Computed values

| Crystal | System | Theory | Remark | Gibbs energy of the product complex relative to the separated reactants (25 °C) [kJ/mol] |
|---|---|---|---|---|
| attack of two HF on the Si-C bond of Si(OH)F2-CH2SiH3 (cluster model for SiC or SiCO) in water | associative route in 1 M pre-associated etchant with 3 extra explicit solvent waters | PBE0-D3(BJ)/SMD//B3LYP-D4 | this method missed its lab check | -76.6 |
| water attack on a SiF3-CH2SiH3 cluster representing SiC or SiCO with Si–C bond rupture in aqueous medium | associative pathway in pure water, 3 extra explicit H2O | ωB97M-V/C-PCM//B3LYP-D4 | this method missed its lab check | -52.9 |
| Ge-Ge bond cleavage in Ge(GeH3)(OH)F-GeH3 (a cluster model of germanium) by OH⁻ in aqueous solution | with 3 extra explicit water molecules and 1 M etchant, via an associative route | LC-ωPBE-D3(BJ)/SMD//B3LYP-D4 | this method missed its lab check | -20.5 |
| aqueous In(OH)2(H2O)-NH2 + HF reaction (In–N cleavage, InN cluster model) | 3 additional explicit water molecules, 1 M etchant, pathway in which the metal first binds the incoming group | PBE0-D3(BJ)/SMD//B3LYP-D4 | this method missed its lab check; includes the metal's uptake of water; the metal may hold too few waters | -3.6 |